a Si dangling bond (backed by three C) near the interface of SiO2 on the polar faces of 4H-SiC (model 3), 0.6 Å into the 4H-SiC from interface 1, the Si face, (0001), of 4H-SiC against SiO2, total charge 0, reaction: Si• + H2O → Si-OH + H by LC-ωPBE (remark: one path at one site in one model; the released atom ends up bonded, not free; the top is that of the reactants' approach, before the bond breaks; not checked against measurements) => apparent reaction barrier measured from the isolated neutral dangling bond and gaseous H2O 0.30 eV